Calculated properties

monoclinic C₁₂H₁₆CaCl₂N₄O₄ [C2/c] by r²SCAN+rVV10 → mean Bader basin volume (Ca) 12.4 Å³, mean Bader basin volume (C) 9.1 Å³, mean Bader basin volume (O) 18.9 Å³, mean Bader basin volume (N) 16.0 Å³, mean Bader basin volume (H) 4.4 Å³, mean Bader basin volume (Cl) 34.9 Å³
SrPd4Te2 [P42/mnm] by r2SCAN meta-GGA → mean Bader basin volume (Sr) 18.3 Å³, mean Bader basin volume (Pd) 18.5 Å³, mean Bader basin volume (Te) 25.6 Å³
orthorhombic BaYSi₄ [Pbam] by r2SCAN meta-GGA → mean Bader basin volume (Ba) 26.8 Å³, mean Bader basin volume (Y) 16.4 Å³, mean Bader basin volume (Si) 23.5 Å³
orthorhombic Ag(HF₂)₂ [Fddd] by r²SCAN+rVV10 → mean Bader basin volume (Ag) 15.5 Å³, mean Bader basin volume (H) 0.9 Å³, mean Bader basin volume (F) 14.5 Å³